Simulation summary

## amorphous InGaZnO4 of low density (5.24 g/cm³), O atom (bonded to 1 Ga and 2 Zn; 3.41 Å from the defect) at an O vacancy holding one H (charge -1; as H on metal; the missing O was bonded to 2 Ga and 1 Zn; nearest metals Ga at 1.8 Å, Ga at 1.9 Å, Zn at 2.4 Å, Zn at 3.1 Å and Zn at 3.3 Å)
HSE06 on r2SCAN geometries results
remark: such values missed their lab check; a learned potential made the glass; metals trap two of the electrons, and in HSE06 such forms are almost never as stable as charge +1
¹⁷O quadrupole coupling C_Q (eQV_zz/h): 4.80 MHz